Calculated properties

r2SCAN+SOC predicts that rhombohedral Ga1 La2 Se1 in R$\bar{3}$m, no. 166 has an enthalpy of formation of -1.40 eV/atom. LDA gives rhombohedral C1 Cs1 O3 in R$\bar{3}$c, no. 167 an enthalpy of formation of -1.59 eV/atom. r²SCAN predicts that cubic Ag1 Li1 S1 in F$\bar{4}$3m, no. 216 has a lowest optical-branch frequency at the BZ center (negative for an imaginary mode) of 138.4 cm^-1. r²SCAN predicts that BaCa2O3 in Immm (remark: doubtful) has a m$_{e}$* of 0.53 m0.